Simulation summary

[r²SCAN + spin-orbit coupling] cubic lead tin telluride (Pb3SnTe4) (space group Pm-3m), conduction electrons (remark: The undoped crystal's own electrons and holes change the coefficient by 10 μV/K or more up to 10¹⁹ per cm³ at 300 K, up to 10¹⁹ at 600 K and up to 10²⁰ at 900 K, and the second set's often at heavier doping and lower temperature too. Those values hang on the overlap, and on giving electrons and holes the same relaxation time. r2SCAN can close a real gap. HSE06 gives these bands no gap): thermoelectric power (TEP) at 600 K with doping of 1e+18 per cubic centimetre = -35 μV K⁻¹, thermoelectric power (TEP) at 600 K with doping of 1e+19 per cubic centimetre = -69 μV K⁻¹, thermoelectric power (TEP) at 600 K with doping of 1e+20 per cubic centimetre = -98 μV K⁻¹
[HSE06 + spin-orbit coupling] SrB4O6F2 (space group P-1), holes (remark: The holes are so heavy that they may hop rather than move in bands, which the calculation assumes): thermoelectric power (TEP) at 300 K with doping of 1e+18 per cubic centimetre = 813 μV K⁻¹, thermoelectric power (TEP) at 300 K with doping of 1e+19 per cubic centimetre = 615 μV K⁻¹, thermoelectric power (TEP) at 300 K with doping of 1e+20 per cubic centimetre = 416 μV K⁻¹, thermoelectric power (TEP) at 300 K with doping of 1e+21 per cubic centimetre = 216 μV K⁻¹
[r²SCAN + spin-orbit coupling] spinel ZnGa2O4 (space group Fd-3m), holes: thermoelectric power (TEP) at 600 K with doping of 1e+18 per cubic centimetre = 857 μV K⁻¹, thermoelectric power (TEP) at 600 K with doping of 1e+19 per cubic centimetre = 658 μV K⁻¹, thermoelectric power (TEP) at 600 K with doping of 1e+20 per cubic centimetre = 460 μV K⁻¹, thermoelectric power (TEP) at 600 K with doping of 1e+21 per cubic centimetre = 262 μV K⁻¹
[r²SCAN] TbRu3B2 (space group P6/mmm): energy below which phonons contribute half of the electrical resistivity at 77 K = 9.2 meV